Relaxed structures from a DFT study of the reaction SiH3CH3* → CH3* + SiH3* on Si-terminated Mo3Si(110) precovered with 7.4 Br per nm²

They can include metastable forms and reference structures, such as a clean host or a free molecule. Learned potentials proposed many of the starting structures, and made any amorphous part.

A slab (Br10Mo48Si24), relaxed in rev-vdW-DF2 with the first 32 atoms held:
82
Lattice="11.9807 0 0 -3.9936 11.2955 0 0 0 25" pbc="T T F"
Si 5.99 0 6
Si 9.984 1.412 6
Si 1.997 2.824 6
Si 5.99 4.236 6
Si -1.997 5.648 6
Si 1.997 7.06 6
Si 5.99 8.472 6
Si -1.997 9.884 6
Mo 0.499 0.706 6.865
Mo 3.494 0.706 6.865
Mo -0.499 3.53 6.865
Mo 8.486 3.53 6.865
Mo 4.493 6.354 6.865
Mo 7.488 6.354 6.865
Mo 0.499 9.178 6.865
Mo 3.494 9.178 6.865
Mo 7.987 0.706 7.729
Mo 5.99 2.118 7.729
Mo 3.994 3.53 7.729
Mo 1.997 4.942 7.729
Mo 0 6.354 7.729
Mo -1.997 7.766 7.729
Mo 7.987 9.178 7.729
Mo 5.99 10.589 7.729
Mo 1.498 2.118 8.594
Mo 10.483 2.118 8.594
Mo 6.489 4.942 8.594
Mo 9.485 4.942 8.594
Mo 2.496 7.766 8.594
Mo 5.491 7.766 8.594
Mo -1.498 10.589 8.594
Mo 1.498 10.589 8.594
Si 3.988 1.421 9.43
Si 7.97 2.833 9.421
Si 0.012 4.223 9.436
Si 4.004 5.648 9.441
Si 7.993 7.064 9.421
Si 0.001 8.464 9.429
Si 4 9.894 9.441
Si 7.985 11.278 9.437
Mo 9.443 0.639 10.325
Mo 6.532 0.796 10.313
Mo 1.458 6.256 10.33
Mo -1.425 6.428 10.322
Mo -2.537 9.101 10.317
Mo 6.529 9.234 10.334
Mo 5.389 3.445 10.372
Mo 2.587 3.625 10.372
Mo 1.998 0.71 11.109
Mo -0.028 2.095 11.103
Mo 9.979 3.51 11.137
Mo 8.001 4.949 11.064
Mo 2 9.175 11.072
Mo 0.006 10.593 11.142
Mo 5.996 6.369 11.152
Mo 4.006 7.775 11.158
Mo 7.632 2.254 12.028
Mo 8.37 7.618 12.046
Mo 0.343 4.786 12.078
Mo -0.396 7.943 12.089
Mo 4.449 10.465 12.064
Mo 7.557 10.713 12.07
Mo 4.303 1.857 12.237
Mo 3.677 5.189 12.246
Si 1.956 2.797 12.668
Si 6.038 4.258 12.663
Si -1.973 5.659 12.686
Si 1.992 7.08 12.672
Si -2.003 9.824 12.703
Si 2.028 11.291 12.667
Si 9.958 1.338 12.854
Si 6.04 8.54 12.866
Br 7.155 3.342 14.507
Br 0.855 3.748 14.53
Br 8.918 6.648 14.581
Br 0.722 7.696 14.603
Br 3.164 10.592 14.586
Br -3.153 10.663 14.589
Br 4.114 1.636 14.756
Br 3.864 5.28 14.753
Br 10.104 1.618 15.142
Br 5.808 8.257 15.13
